Simulation summary

C$_{9}$H$_{7}$NO$_{4}$Zn [C2/c, No. 15] by r2SCAN+rVV10 => vibrational free energy at 50 K 190 meV per atom, vibrational free energy at 100 K 189 meV per atom, vibrational free energy at 200 K 184 meV per atom, vibrational free energy at 298 K 176 meV per atom, vibrational free energy at 600 K 129 meV per atom, vibrational free energy at 1000 K 28 meV per atom
SrCo2F6 [P-31m] by r2SCAN+U => vibrational free energy at 50 K 45 meV per atom, vibrational free energy at 100 K 43 meV per atom, vibrational free energy at 200 K 29 meV per atom, vibrational free energy at 298 K 6 meV per atom, vibrational free energy at 600 K -105 meV per atom, vibrational free energy at 1000 K -310 meV per atom